First-principles data

Ga$_{2}$SbTe$_{2}$Se$_{2}$ (Cm) | LAK (remark: doubtful: it includes the strain energy of another functional's geometry) | energy of mixing from Ga2SbSe4 and Ga2SbTe4 in the I4/m structure: 7.068 meV/atom